DFT results

1. Hf2Co3Si (P63/mmc): MACE-MPA-0 (machine-learned potential) elastic constant C44 60.59 GPa, Poisson's ratio (Hill average) 0.309, longitudinal speed of sound in a polycrystal 5.122 km/s, transverse speed of sound in a polycrystal 2.694 km/s, elastic Debye temperature 374.9 K
2. Zn4GeSTe4 (I4mm): hybrid DFT (HSE06) density of states within about 0.2 eV of the Fermi level 0.216 states/eV per atom
3. Ga4N3P (R3m): r²SCAN+rVV10 volume 13 Å³/atom
4. Pt2In (P63/mmc): HLE17 density of states within about 0.2 eV of the Fermi level 0.278 states/eV per atom
5. Sn6Ge7Pb3 (Pm): hybrid DFT (HSE06) computed band gap 0.0 eV
6. Ca2ZnSb2 (calcium zinc antimonide) (C2/m), +2% (010) biaxial strain: DFT-PBEsol volume 27 Å³/atom
7. RbZnCrF6 (rubidium zinc chromium fluoride) (P312): PBEsol+DMFT largest lasting moment of a d shell in the paramagnet 2.928 μB, largest instantaneous moment of a d shell 3.011 μB
8. W2ReS4Se2 (Cm): r²SCAN+rVV10 density of states within about 0.2 eV of the Fermi level 0.490 states/eV per atom